Calculated properties

* Al1 Ir1 La1 in Pnma, neutral vacancy on the aluminum sublattice (V_Al), 24-atom cell, from the pure elements: rev-vdW-DF2 (remark: doubtful: it includes the strain energy of another functional's geometry) E_form 2.25 eV
* Al1 Na1 Si1 in P4/nmm, neutral aluminum-on-sodium antisite (Al_Na), 24-atom cell, from the pure elements: PET-OMat-S (machine-learned potential) E_form 1.36 eV